Computed values

zinc tin trioxide (ZnSnO3) (space group Amm2) by PBEsol => average electron effective mass 0.23 m_e
Al5P2As3 (space group I-4m2), -2% (110) biaxial strain by LDA => calculated lowest direct bandgap 1.327 eV
AlBAs2 (space group R3m), -3% uniaxial strain along [1-100] by TASK => calculated electronic band gap 0.76 eV
Mg3SSeTe (space group Imm2) by r2SCAN (remark: without LO-TO splitting) => maximum zone-center phonon frequency (no LO-TO splitting) 336 cm⁻¹
Ti4Ga3 (space group P6/mmm) by PET-MAD-S 1.6 (machine-learned potential) => G_H 86.66 GPa, Young's modulus E in the Hill approximation 205.2 GPa, C11 205.8 GPa, C12 35.64 GPa, C13 69.03 GPa, C33 222.0 GPa
NbFePtPd (space group I-4m2), in the unit cell of VFePtPd by r2SCAN (remark: without LO-TO splitting) => maximum zone-center phonon frequency (no LO-TO splitting) 214 cm⁻¹
Cd2TlPN4 (space group Pmn21) by PBEsol => bulk modulus B_0 138 GPa
Cs2SnCl4IBr (space group I4mm) by LAK => mixing enthalpy with respect to I4/mmm Cs2SnCl4Br2 and I4/mmm Cs2SnCl4I2 4.704 meV/atom
AgSc2AsSe2 (space group I-4m2) by PBEsol (remark: without LO-TO splitting) => maximum zone-center phonon frequency (no LO-TO splitting) 269 cm⁻¹
Al2SbAs (space group P4/mmm) by HSE06 => mean atomic volume 20.8 Å³ per atom
Zr2CoNi (space group P21/m), +0.5% biaxial strain in the (001) plane by HSE06 => calculated electronic band gap 0.00 eV
Pb4STe3 (space group C2/m), -1.5% uniaxial strain along [010] by r2SCAN => maximum first-shell bond length around lead 3.263 Å, mean transverse strain ε_trans 0.479 %
Sr2MgAlIn2 (space group Cm), +0.75% [010] uniaxial strain by PBEsol => softest optical mode frequency at q = 0 (negative if unstable) 65.47 cm⁻¹
CrAu3 (space group Pm-3m) by HSE06 => magnetization M 1.18 μB per atom
strontium carbonate (SrCO3) (space group R3m) by LDA (remark: doubtful: it includes the strain energy of another functional's geometry) => formation energy from the elements -2.58 eV/atom; vs measured: SrCO3 (strontianite, Pnma): formation enthalpy = -1218.7 kJ/mol (298 K)
Ga2Ge (space group C2/m) by PBEsol (remark: doubtful: the cells may differ in a second way, such as a distortion that only some of them made, so their differences needn't come from the stated change) => Ge-site bond length averaged over the 12 nearest neighbours 2.966 Å
HgSc2SeTe3 (space group P1) by PBEsol => calculated electronic band gap 0.99 eV
Na2CuAsS4 (space group I-42m) by r²SCAN+SOC => calculated lowest direct bandgap 1.028 eV
In5GaSe6 (space group Cm) by r²SCAN+D3(BJ) => average electron effective mass 0.19 m_e
gallium orthotantalate (GaTaO4) (space group Cmmm), +1% [010] uniaxial strain by vdW-DF2 => E(ε) − E(0) 0.584 meV/atom, longitudinal stress in uniaxial tension (+) or compression (−) 1.792 GPa
ScNaS2 (space group R-3m), in the unit cell of ScCuS2 by HISS+SOC => calculated lowest direct bandgap 3.794 eV
Mo2Si (space group I4/mcm) by r²SCAN-L => density of states within about 0.4 eV of the Fermi energy 0.750 states/eV per atom
La2Sc4In3Ga3 (space group I4/mmm) by SG4 => density of states within about 0.4 eV of the Fermi energy 0.671 states/eV per atom, mixing enthalpy with respect to P4/mmm LaSc2In3 and P4/mmm LaSc2Ga3 29.40 meV/atom
CaPd2SiAs (space group I4mm) by r2SCAN => density of states within about 0.2 eV of the Fermi energy 0.451 states/eV per atom, orientationally averaged unscreened plasma frequency 4.419 eV, in-plane Drude plasma frequency 3.771 eV, Drude plasma energy ħω_p along the c axis 5.491 eV, orientationally averaged ρλ figure of merit 14.53 10⁻¹⁶ Ω m², ρ_0λ within the basal plane 18.69 10⁻¹⁶ Ω m²
Rb2TiBr2Cl4 (space group I4/mmm) by r²SCAN+D3(BJ) => maximum zone-centre vibrational frequency of the computational cell 335.7 cm⁻¹, mixing enthalpy with respect to Fm-3m Rb2TiBr6 and Fm-3m Rb2TiCl6 3.124 meV/atom
perovskite MgGeO3 (space group Pnma) by SOGGA => average electronic part of the relative permittivity 4.000, mean long-wavelength refractive index 2.000; vs measured: MgGeO3 (phase not stated): refractive index = 1.759 (at 589 nm, greatest principal value)
AlBP2 (space group P-4m2), -1% [110] uniaxial strain by mTASK => calculated electronic band gap 1.36 eV
Hf2ZnGa3 (space group R-3m) by PET-MAD-S 1.6 (machine-learned potential) => mean atomic volume 16.4 Å³ per atom
In4Al3PAs6 (space group R3m) by evGW0@r²SCAN => calculated lowest direct bandgap 1.279 eV
LiCd2GaTe4 (space group I-42m), under 6 GPa pressure by N12 => average electronic part of the relative permittivity 7.785, mean long-wavelength refractive index 2.790, birefringence Δn (n_e − n_o) 0.045
CdZnTe2 (space group Pmm2), -1% (001) biaxial strain by bond-order (force field) => E(ε) − E(0) 0.844 meV/atom, half-trace of the in-plane stress tensor (compression negative) -0.462 GPa
SrHfPtAs2 (space group I-4m2) by r2SCAN => theoretical density 8.914 g/cm3, average nearest-neighbour interatomic distance 2.788 Å, a 4.116 Å, lattice parameter c 13.44 Å, Pt-site bond length averaged over the 8 nearest neighbours 2.776 Å